C18H6Mg3O12 (R-3) was studied in r2SCAN+rVV10, where its nearest neighbours (H–C) equals 1.09 Å, its nearest neighbours (C–O) equals 1.24 Å, its nearest neighbours (C–C) equals 1.39 Å and its nearest neighbours (Mg–O) equals 1.98 Å.
Within r2SCAN+rVV10, rhombohedral BaSrCuAl (R3m, rhombohedral) is found to have a mean Bader charge (Ba) of 0.79 e, a mean Bader charge (Sr) of 0.93 e, a mean Bader charge (Cu) of -1.50 e and a mean Bader charge (Al) of -0.22 e.
Within r2SCAN, tetragonal Ce$_{4}$Si$_{2}$O$_{7}$Se$_{3}$ (I4$_{1}$/amd, tetragonal) is found to have a formation energy of -3.09 eV/atom.
Within r2SCAN, tetragonal NiIr$_{4}$ (I4/m, tetragonal) is found to have a mean Bader charge (Ni) of 0.37 e and a mean Bader charge (Ir) of -0.09 e.
Within r2SCAN, ScVFe2 (P4/mmm) is found to have a log moment slope with log volume of 1.58 and a hydrostatic bulk modulus of 94.0 GPa.
Within r2SCAN, orthorhombic Cs$_{2}$BO$_{2}$(OH) (Pnma, orthorhombic) is found to have a volume of 18.7 Å³/atom.
monoclinic RbLa(NH$_{2}$)$_{4}$ (C2/c, monoclinic) was studied in HSE06, where its calculated least direct gap equals 4.00 eV and its calculated band gap with spin-orbit coupling equals 3.85 eV.
orthorhombic Y$_{2}$NiSb (Pnma, orthorhombic) was studied in r2SCAN, where its net magnetic moment equals 0.14 μB/atom.
Within r2SCAN+rVV10, monoclinic La$_{4}$PtPS$_{2}$ (P2/m, monoclinic) is found to have a states at the Fermi level per eV per atom of its element (La 5d) of 1.01, a states at the Fermi level per eV per atom of its element (La 4f) of 0.084, a states at the Fermi level per eV per atom of its element (Pt 5d) of 0.14, a states at the Fermi level per eV per atom of its element (P 3p) of 0.084 and a states at the Fermi level per eV per atom of its element (S 3p) of 0.044.
Within HSE06, trigonal BaCd$_{2}$SbP (P3m1, trigonal) is found to have a calculated band gap of 0.30 eV.
tetragonal Sc$_{3}$Pd$_{4}$Ga (P4/mmm, tetragonal) was studied in r2SCAN, where its reflectance (450 nm) equals 31 %, its reflectance (550 nm) equals 36 %, its reflectance (633 nm) equals 55 % and its reflectance (650 nm) equals 61 %.
Within r2SCAN, orthorhombic HfFeGe (Pnma, orthorhombic) is found to have a mean spins with what they induce (Fe) of 2.06 μB.
Mg5Rh2Pt (Pbam) was studied in r2SCAN, where its colour CIELAB (L*) equals 79, its colour CIELAB (a*) equals 1, its colour CIELAB (b*) equals -1 and its colour CIELAB (C*) equals 1.
NH4BC4N4 (I41/a) was studied in HSE06, where its calculated band gap equals 7.74 eV.
Within r2SCAN, orthorhombic VRh$_{2}$Pt (Ama2, orthorhombic) is found to have a mean Bader basin volume (V) of 9.0 Å³, a mean Bader basin volume (Rh) of 14.7 Å³ and a mean Bader basin volume (Pt) of 16.7 Å³.
monoclinic LiAg$_{3}$Mn$_{2}$O$_{6}$ (C2/m, monoclinic) was studied in r2SCAN+U, where its distance to the next valence band of its spin equals 0.00 eV.
Within r2SCAN, K2PbRh2O6 (C2/m) is found to have a bulk over shear modulus of 1.98, a longitudinal sound speed of 4.92 km/s, a transverse sound speed of 2.70 km/s, a mean sound speed of 3.01 km/s, a Debye temperature of 366 K and a minimum lattice thermal conductivity of 0.96 W/(m K).
cubic Sc$_{12}$Co$_{6}$Si (Im$\bar{3}$, cubic) was studied in r2SCAN, where its quadrupole coupling size (Co) equals 60.7 MHz, its highest NQR line (Co) equals 12.4 MHz and its field gradient Vzz (Si) equals 0.00 ×10²¹ V/m².
Within r2SCAN, tetragonal TiVAu (P4/nmm, tetragonal) is found to have an electrons per atom (filled shells, Ti 3d) of 2.9, a band centre from the Fermi level (filled shells, Ti 3d) of -1.80 eV, an electrons per atom (filled shells, V 3d) of 3.9, a band centre from the Fermi level (filled shells, V 3d) of -1.52 eV, an electrons per atom (filled shells, Au 5d) of 9.6 and a band centre from the Fermi level (filled shells, Au 5d) of -5.20 eV.
monoclinic Rb$_{2}$Y$_{2}$PaTe$_{6}$ (C2/m, monoclinic) was studied in r2SCAN+rVV10, where its distance to the next valence band of its spin equals 1.00 eV and its distance to the valence top of the other spin equals 0.88 eV.
Within r2SCAN, tetragonal Sm$_{4}$HoN$_{5}$ (I4, tetragonal) is found to have an electron density of states mass of 0.24 m_e, an effective density of conduction states at 300 K of 2.9e+18 per cm³, a distance to the next conduction band of 1.29 eV, a hole mass of 0.54 m_e, a hole density of states mass of 1.3 m_e and an effective density of valence states at 300 K of 3.5e+19 per cm³.
tetragonal Zr$_{3}$TaFe$_{4}$ (P4/mmm, tetragonal) was studied in r2SCAN, where its elastic constant (C11) equals 288 GPa, its elastic constant (C12) equals 85.0 GPa, its elastic constant (C13) equals 87.7 GPa, its elastic constant (C33) equals 272 GPa, its elastic constant (C44) equals 43.3 GPa and its elastic constant (C66) equals 47.1 GPa.
trigonal Ba$_{3}$Bi$_{2}$PuO$_{9}$ (P$\bar{3}$m1, trigonal) was studied in r2SCAN shifted to the HSE06 gap, where its refractive index at 589 nm (across c) equals 2.65 and its refractive index at 589 nm (along c) equals 2.73.
Within r2SCAN+rVV10 shifted to the HSE06 gap, trigonal K$_{2}$PdAs$_{2}$Se$_{6}$ (P$\bar{3}$, trigonal) is found to have a refractive index at 589 nm (across c) of 4.28 and a refractive index at 589 nm (along c) of 3.43.